When a (100)-oriented surface of Sc2FeGe2 (scandium iron germanide) (space group C2/m) (outermost layer Ge, subsurface Sc and Ge) is calculated with r2SCAN meta-GGA, the local magnetic moment of the topmost Fe atoms is 2.40 μ_B.